Simulation summary

BaTa$_{2}$S$_{6}$ (space group C2/m), +2% biaxial strain parallel to (100); DFT-r2SCAN; elastic strain energy 5.045 meV atom⁻¹; mean biaxial stress (tension positive) 1.501 GPa
Pb$_{2}$STe (space group R3m), -0.5% biaxial strain parallel to (0001); SevenNet-l3i5 (machine-learned potential); elastic strain energy 0.284 meV atom⁻¹; mean biaxial stress (tension positive) -0.294 GPa
CaTcF$_{6}$ (space group R$\bar{3}$), -3% biaxial strain parallel to (0001); DFT-PBEsol (remark: doubtful: the cell's symmetry or starting geometry may have kept it from a lower structure); elastic strain energy 4.539 meV atom⁻¹; mean biaxial stress (tension positive) -1.225 GPa
PbTi$_{2}$SnO$_{6}$ (space group Amm2), -1% uniaxial deformation along [100]; SevenNet-l3i5 (machine-learned potential); elastic strain energy 0.412 meV atom⁻¹; uniaxial stress (tension positive) -0.913 GPa
TaRu$_{2}$In (space group Fm$\bar{3}$m), +6.75% shear, axes [110] and [001]; DFT (LDA); elastic strain energy 27.84 meV atom⁻¹; shear stress τ 8.743 GPa
Ru2B3 (space group P63/mmc), -1% biaxial strain in the (11-20) plane; PET-MAD-S 1.6 (machine-learned potential); elastic strain energy 4.011 meV atom⁻¹; mean biaxial stress (tension positive) -6.856 GPa
tetradymite-type Sb$_{2}$SeTe$_{2}$, -1% biaxial strain parallel to (11$\bar{2}$0); vdW-DF-cx; elastic strain energy 1.466 meV atom⁻¹; mean biaxial stress (tension positive) -0.780 GPa
Mo$_{4}$AlRuN$_{2}$ (space group P$\bar{6}$m2), -1% uniaxial deformation along [11$\bar{2}$0]; MACE-MPA-0 (machine-learned potential); elastic strain energy 0.994 meV atom⁻¹; uniaxial stress (tension positive) -2.576 GPa
GaAl$_{6}$NAs$_{6}$ (space group Cm), -1.2% uniaxial deformation along [100]; MACE-MPA-0 (machine-learned potential); elastic strain energy 0.522 meV atom⁻¹; uniaxial stress (tension positive) -0.646 GPa
Sr4Cr3O10 (space group I4/mmm), -1.6% biaxial strain in the (001) plane; CHGNet 0.3.0 (machine-learned potential) (remark: not the ground state); elastic strain energy 1.450 meV atom⁻¹; mean biaxial stress (tension positive) -0.971 GPa
K1 Pb2 Rb3 Zn2 (space group Pm), biaxial ε∥ = -0.75%, (001) plane; PET-OMAD-S (machine-learned potential); elastic strain energy 0.219 meV atom⁻¹; mean biaxial stress (tension positive) -0.116 GPa
YbPt (space group Pm-3m), +2.4% biaxial strain in the (111) plane, other dimensions held; PET-OMat-S (machine-learned potential); elastic strain energy 17.78 meV atom⁻¹; mean biaxial stress (tension positive) 5.548 GPa